DFT results

Within TPSS, ZrTi2N3 (I4/mmm) (-2.25% uniaxial strain along [110]) is found to have a density of states within about 0.2 eV of the Fermi level of 0.380 states/eV per atom.

Within optB88-vdW, WTiS2Se2 (P-6m2) ((0001) biaxial strain, ε = +2.4%) (remark: doubtful: the average over energy may be far from the value at the Fermi level itself, and can even change the other way) is found to have a density of states within about 0.2 eV of the Fermi level of 0.507 states/eV per atom.

AgAuSn (F-43m) was studied in DFT (LDA), where its density of states within about 0.2 eV of the Fermi level equals 0.357 states/eV per atom, its mean Fermi velocity equals 11.47 10⁵ m/s, its shear modulus (Hill average) equals 9.86 GPa, its Young's modulus (Hill average) equals 28.66 GPa, its elastic constant C11 equals 111.2 GPa and its elastic constant C12 equals 98.91 GPa.

Within MVS, V3GeSi5 (I4mm) is found to have a density of states within about 0.2 eV of the Fermi level of 0.363 states/eV per atom.

Within LAK, W6NiGa (Pm-3) (+3.6% biaxial strain in the (110) plane, other dimensions held) is found to have a density of states within about 0.2 eV of the Fermi level of 0.586 states/eV per atom.

HfRh4In2Si (P4/mmm) (+2% (001) biaxial strain, out-of-plane dimension fixed) was studied in DFT (r2SCAN), where its density of states within about 0.2 eV of the Fermi level equals 0.506 states/eV per atom, its energy relative to the unstrained cell equals 15.09 meV/atom and its mean in-plane stress, positive in tension equals 7.411 GPa.

NiAu8 (I4/mmm) (-2% [100] uniaxial strain) was studied in DFT (r2SCAN), where its density of states within about 0.2 eV of the Fermi level equals 0.350 states/eV per atom, its energy relative to the unstrained cell equals 1.367 meV/atom and its uniaxial stress, positive in tension equals -1.261 GPa.

Hf4CO (Cmmm) was studied in hybrid DFT (HSE06), where its density of states within about 0.2 eV of the Fermi level equals 0.327 states/eV per atom.

Ni2In3 (P-3m1) (ε = +2.4% along [0001], all other strain components zero) was studied in hybrid DFT (HSE06), where its density of states within about 0.2 eV of the Fermi level equals 0.259 states/eV per atom.

Within DFT-PBEsol, rambergite (MnS) (P = 0.5 GPa) (remark: not the ground state) is found to have a density of states within about 0.2 eV of the Fermi level of 0.508 states/eV per atom, a mean Fermi velocity of 1.895 10⁵ m/s, a spin polarisation near the Fermi level of -47.07 %, a largest spin moment on one atom of 4.260 μB, a magnetocrystalline anisotropy (positive for an easy axis) of -0.009 meV/atom and a magnetocrystalline anisotropy per volume (positive for an easy axis) of -0.072 MJ/m³. As measured, MnS (wurtzite, P63mc) at ambient pressure has an ordered moment of 5 μB (for Mn).

Mg2ScWO6 (C2/m) was studied in DFT-PBEsol (remark: doubtful: a missing or small moment may come from starting with too little spin, or none), where its density of states within about 0.2 eV of the Fermi level equals 0.433 states/eV per atom.

Within SOGGA11, Co3Cu2Al (C2/m) is found to have a density of states within about 0.2 eV of the Fermi level of 1.234 states/eV per atom, a spin polarisation near the Fermi level of -52.33 % and a largest spin moment on one atom of 1.414 μB.

DyHgPb (F-43m) was studied in DFT (LDA), where its density of states within about 0.2 eV of the Fermi level equals 6.206 states/eV per atom, its mean Fermi velocity equals 0.449 10⁵ m/s, its spin polarisation near the Fermi level equals -92.90 % and its largest spin moment on one atom equals 4.481 μB.

Within DFT (r2SCAN), MgLa3O (Pm-3m) (P = 0.5 GPa) is found to have a density of states within about 0.2 eV of the Fermi level of 0.718 states/eV per atom.

K2BiRuO6 (Fm-3m) (same cell size and shape as K2NbRuO6) was studied in hybrid DFT (HSE06), where its density of states within about 0.2 eV of the Fermi level equals 0.062 states/eV per atom, its spin polarisation near the Fermi level equals 99.95 % and its largest spin moment on one atom equals 2.063 μB.

SrCa3Cu4 (P3m1) was studied in DFT (r2SCAN), where its density of states within about 0.2 eV of the Fermi level equals 0.519 states/eV per atom, its shear modulus (Hill average) equals 13.32 GPa, its Young's modulus (Hill average) equals 34.79 GPa, its elastic constant C11 equals 66.39 GPa, its elastic constant C12 equals 31.16 GPa and its elastic constant C13 equals 13.77 GPa.